[DFT (PBEsol)] CeAl(110) surface (Cmcm, orthorhombic), 20.2 Å film: density of states within about 0.2 eV of the Fermi energy = 2.809 states/eV per atom, spin polarisation of the electronic states near the Fermi level = 52.65 %, maximum site-projected spin moment = 0.931 Bohr magnetons